DFT-PBEsol predicts that YGa4N5 (space group C2/m) has a bulk modulus K of 188 GPa.
rigid-ion Morse (force field) gives ScAlO3 (space group R3c) a bulk modulus K of 211 GPa. As measured, ScAlO3 (orthorhombic perovskite, Pnma) has a bulk modulus of 218 GPa (298 K).
PET-OMAD-S (machine-learned potential) gives Cs2NaGaF6 (space group Fm-3m) a bulk modulus K of 40 GPa.
DFT-PBE gives InSrN (space group P42/mmc) (on the lattice of LiSrN) a bulk modulus K of 124 GPa.